BiIrS in No. 198, electrons / HSE06 + SOC / thermopower at 900 K for a doping level of 1e+18 cm⁻³: -693 uV/K / thermopower at 900 K for a doping level of 1e+19 cm⁻³: -564 uV/K / thermopower at 900 K for a doping level of 1e+20 cm⁻³: -369 uV/K / thermopower at 900 K for a doping level of 1e+21 cm⁻³: -188 uV/K
BiTaO4 in Pnna, electrons / HSE06 + SOC / thermopower at 900 K for a doping level of 1e+18 cm⁻³: -731 uV/K / thermopower at 900 K for a doping level of 1e+19 cm⁻³: -533 uV/K / thermopower at 900 K for a doping level of 1e+20 cm⁻³: -336 uV/K / thermopower at 900 K for a doping level of 1e+21 cm⁻³: -148 uV/K
α-cesium lead chloride, electrons / r²SCAN + SOC / thermopower at 900 K for a doping level of 1e+18 cm⁻³: -442 uV/K / thermopower at 900 K for a doping level of 1e+19 cm⁻³: -252 uV/K / thermopower at 900 K for a doping level of 1e+20 cm⁻³: -106 uV/K
Ca₂BiSbO₆ in No. 146, holes / r²SCAN + SOC / thermopower at 900 K for a doping level of 1e+18 cm⁻³: 792 uV/K / thermopower at 900 K for a doping level of 1e+19 cm⁻³: 594 uV/K / thermopower at 900 K for a doping level of 1e+20 cm⁻³: 395 uV/K / thermopower at 900 K for a doping level of 1e+21 cm⁻³: 194 uV/K
Se in C2221, holes / HSE06 + SOC / thermopower at 900 K for a doping level of 1e+18 cm⁻³: 778 uV/K / thermopower at 900 K for a doping level of 1e+19 cm⁻³: 579 uV/K / thermopower at 900 K for a doping level of 1e+20 cm⁻³: 384 uV/K / thermopower at 900 K for a doping level of 1e+21 cm⁻³: 201 uV/K
YPSe₂S₂ in No. 2, electrons / r²SCAN + SOC / thermopower at 900 K for a doping level of 1e+18 cm⁻³: -694 uV/K / thermopower at 900 K for a doping level of 1e+19 cm⁻³: -496 uV/K / thermopower at 900 K for a doping level of 1e+20 cm⁻³: -300 uV/K / thermopower at 900 K for a doping level of 1e+21 cm⁻³: -120 uV/K
IrP₃O₉ in No. 2, holes / r²SCAN + SOC (remark: The holes are so heavy that they may hop rather than move in bands, which the calculation assumes) / thermopower at 900 K for a doping level of 1e+18 cm⁻³: 784 uV/K / thermopower at 900 K for a doping level of 1e+19 cm⁻³: 585 uV/K / thermopower at 900 K for a doping level of 1e+20 cm⁻³: 386 uV/K / thermopower at 900 K for a doping level of 1e+21 cm⁻³: 182 uV/K
Nd₂O₂(CN₂) (neodymium dioxymonocyanamide) in No. 164, electrons / r²SCAN + SOC / thermopower at 900 K for a doping level of 1e+18 cm⁻³: -745 uV/K / thermopower at 900 K for a doping level of 1e+19 cm⁻³: -546 uV/K / thermopower at 900 K for a doping level of 1e+20 cm⁻³: -349 uV/K / thermopower at 900 K for a doping level of 1e+21 cm⁻³: -156 uV/K
AuSn₂As₃ in No. 9, holes / HSE06 + SOC / thermopower at 900 K for a doping level of 1e+18 cm⁻³: -46 uV/K / thermopower at 900 K for a doping level of 1e+19 cm⁻³: -40 uV/K / thermopower at 900 K for a doping level of 1e+20 cm⁻³: 23 uV/K / thermopower at 900 K for a doping level of 1e+21 cm⁻³: 64 uV/K
BiZnF5 in C2/c, holes / r²SCAN + SOC / thermopower at 900 K for a doping level of 1e+18 cm⁻³: 775 uV/K / thermopower at 900 K for a doping level of 1e+19 cm⁻³: 577 uV/K / thermopower at 900 K for a doping level of 1e+20 cm⁻³: 378 uV/K / thermopower at 900 K for a doping level of 1e+21 cm⁻³: 179 uV/K
Y₃Ag₃TiS₈ in No. 166, electrons / r²SCAN + SOC (remark: The undoped crystal's own electrons and holes change the coefficient by 10 μV/K or more up to 10¹⁸ per cm³ at 600 K and up to 10¹⁹ at 900 K, and the second set's often at heavier doping and lower temperature too. Those values, of which some even have their sign reversed, hang on the gap, and on giving electrons and holes the same relaxation time. r2SCAN usually makes a gap too narrow. HSE06 gives these bands a gap of 1.70 eV) / thermopower at 900 K for a doping level of 1e+18 cm⁻³: 394 uV/K / thermopower at 900 K for a doping level of 1e+19 cm⁻³: -130 uV/K / thermopower at 900 K for a doping level of 1e+20 cm⁻³: -401 uV/K / thermopower at 900 K for a doping level of 1e+21 cm⁻³: -210 uV/K
wurtzite cadmium telluride, holes / r²SCAN + SOC (remark: The undoped crystal's own electrons and holes change the coefficient by 10 μV/K or more up to 10¹⁸ per cm³ at 900 K, and the second set's often at heavier doping and lower temperature too. Those values hang on the gap, and on giving electrons and holes the same relaxation time. r2SCAN usually makes a gap too narrow. HSE06 gives these bands a gap of 1.32 eV) / thermopower at 900 K for a doping level of 1e+18 cm⁻³: 617 uV/K / thermopower at 900 K for a doping level of 1e+19 cm⁻³: 430 uV/K / thermopower at 900 K for a doping level of 1e+20 cm⁻³: 239 uV/K / thermopower at 900 K for a doping level of 1e+21 cm⁻³: 88 uV/K